First-principles data

When the ligand transfer F* + HI → I* + HF, which hands I to a top La atom (originally bonded to 9 F) on LaF3(0001) (in-plane supercell area: 1.33 nm2) is calculated with r²SCAN+rVV10 (remark: other bonds change too), the equilibrium length of the newly formed I-La bond in the optimized product structure is 3.46 Å.